Simulation summary

compound, method, remark, zirconium-carbon distance in the activated complex (bond being broken) [Å], "C–H distance in the transition state, forming bond [Å]", "ν_imag of the transition state (magnitude, slab frozen) [1/cm]", net QTAIM charge on the adsorbate in the transition state [e], ΔZPE‡ (forward) [eV]
reaction Zr(CH3)2Cp2* + H* → Zr(CH3)Cp2* + CH4* on Al-terminated D023-ZrAl3(110), rev-vdW-DF2, "the barrier may be far too high, as the path may not begin at the reactant's lowest pose", 2.52, 1.55, 990, -0.45, 0.02